HSE06 hybrid DFT run on theta-Al2O3 [C2/m], oxygen-site vacancy, charge -1, spin 1/2, on the O site with 3 Al at a mean 1.79 Å, about Cs symmetry, nucleus: O with 4 Al at 1.88 to 1.98 Å, 4.4 Å from the atom with the most spin, mean of 2 alike finished: ¹⁷O HFC principal value A_ii (lowest in magnitude) = -33.6 MHz, ¹⁷O HFC principal value A_ii (second largest in magnitude) = -33.8 MHz, largest-magnitude principal value of the ¹⁷O hyperfine tensor = -44.3 MHz, core-polarization contribution to the ¹⁷O isotropic hyperfine coupling constant = 2.02 MHz